First-principles data

gas-phase reaction MoCl5(SMe) → MoCl5 + SMe / a collision-limit estimate on CCSD(T)//PBE0-D3(BJ) (remark: not checked against measurements) / log10 of an upper bound on the high-pressure rate constant in s⁻¹ (200 °C) 8.3 / log10 of an upper bound on the high-pressure rate constant in s⁻¹ (300 °C) 10.0 / log10 of an upper bound on the high-pressure rate constant in s⁻¹ (400 °C) 11.1
gas-phase reaction Ca(acnac)2 → Ca(acnac) + acnac, acnac: 4-methylamino-3-penten-2-onato / a collision-limit estimate on PBE0-D3(BJ) (remark: not checked against measurements) / log10 of an upper bound on the high-pressure rate constant in s⁻¹ (200 °C) -29.7 / log10 of an upper bound on the high-pressure rate constant in s⁻¹ (300 °C) -21.0 / log10 of an upper bound on the high-pressure rate constant in s⁻¹ (400 °C) -14.8
the gas-phase reaction AlCl2(NSi2H6) → AlCl2 + NSi2H6, NSi2H6: disilylamido / a collision-limit estimate on PBE0-D3(BJ) (remark: not checked against measurements) / log10 of an upper bound on the high-pressure rate constant in s⁻¹ (200 °C) -29.5 / log10 of an upper bound on the high-pressure rate constant in s⁻¹ (300 °C) -21.0 / log10 of an upper bound on the high-pressure rate constant in s⁻¹ (400 °C) -15.0
gas-phase reaction W(OtBu)5 → W(OtBu)4 + OtBu / a collision-limit estimate on ωB97M-V//PBE0-D3(BJ) (remark: not checked against measurements) / log10 of an upper bound on the high-pressure rate constant in s⁻¹ (200 °C) -10.2 / log10 of an upper bound on the high-pressure rate constant in s⁻¹ (300 °C) -4.7 / log10 of an upper bound on the high-pressure rate constant in s⁻¹ (400 °C) -0.9
gas-phase reaction Zr(NMe2)3(SH) → Zr(NMe2)3 + SH / a collision-limit estimate on ωB97M-V//PBE0-D3(BJ) (remark: not checked against measurements) / log10 of an upper bound on the high-pressure rate constant in s⁻¹ (200 °C) -27.5 / log10 of an upper bound on the high-pressure rate constant in s⁻¹ (300 °C) -19.7 / log10 of an upper bound on the high-pressure rate constant in s⁻¹ (400 °C) -14.2
gas-phase reaction GaH3(SMe2) → GaH3 + Me2S / a collision-limit estimate on ωB97M(2)//PBE0-D3(BJ) (remark: not checked against measurements) / log10 of an upper bound on the high-pressure rate constant in s⁻¹ (200 °C) 8.5 / log10 of an upper bound on the high-pressure rate constant in s⁻¹ (300 °C) 9.9 / log10 of an upper bound on the high-pressure rate constant in s⁻¹ (400 °C) 10.9
gas-phase reaction MoI4 → MoI3 + I / a collision-limit estimate on CCSD(T)//PBE0-D3(BJ) (remark: not checked against measurements) / log10 of an upper bound on the high-pressure rate constant in s⁻¹ (200 °C) -6.7 / log10 of an upper bound on the high-pressure rate constant in s⁻¹ (300 °C) -2.5 / log10 of an upper bound on the high-pressure rate constant in s⁻¹ (400 °C) 0.4
gas-phase reaction YCl2(NEtMe) → YCl2 + NEtMe / a collision-limit estimate on PBE0-D3(BJ) (remark: not checked against measurements) / log10 of an upper bound on the high-pressure rate constant in s⁻¹ (200 °C) -19.8 / log10 of an upper bound on the high-pressure rate constant in s⁻¹ (300 °C) -12.9 / log10 of an upper bound on the high-pressure rate constant in s⁻¹ (400 °C) -8.1
gas-phase reaction MoBr → Mo + Br / a collision-limit estimate on r2SCAN-D4//PBE0-D3(BJ) (remark: not checked against measurements) / log10 of an upper bound on the high-pressure rate constant in s⁻¹ (200 °C) -20.1 / log10 of an upper bound on the high-pressure rate constant in s⁻¹ (300 °C) -14.1 / log10 of an upper bound on the high-pressure rate constant in s⁻¹ (400 °C) -9.9
the gas-phase reaction [GaH3]2 → 2 GaH3 / a collision-limit estimate on ωB97M(2)//PBE0-D3(BJ) (remark: not checked against measurements) / log10 of an upper bound on the high-pressure rate constant in s⁻¹ (200 °C) 5.3 / log10 of an upper bound on the high-pressure rate constant in s⁻¹ (300 °C) 7.2 / log10 of an upper bound on the high-pressure rate constant in s⁻¹ (400 °C) 8.6
gas-phase reaction Ge(NMe2)2(OH)2 → Ge(NMe2)(OH)2 + NMe2 / a collision-limit estimate on PBE0-D3(BJ) (remark: not checked against measurements) / log10 of an upper bound on the high-pressure rate constant in s⁻¹ (200 °C) -11.5 / log10 of an upper bound on the high-pressure rate constant in s⁻¹ (300 °C) -5.9 / log10 of an upper bound on the high-pressure rate constant in s⁻¹ (400 °C) -2.1
the gas-phase reaction Ti(CF3)(OMe)3 → Ti(OMe)3 + CF3 / a collision-limit estimate on r2SCAN-D4//PBE0-D3(BJ) (remark: not checked against measurements) / log10 of an upper bound on the high-pressure rate constant in s⁻¹ (200 °C) -7.4 / log10 of an upper bound on the high-pressure rate constant in s⁻¹ (300 °C) -2.5 / log10 of an upper bound on the high-pressure rate constant in s⁻¹ (400 °C) 1.0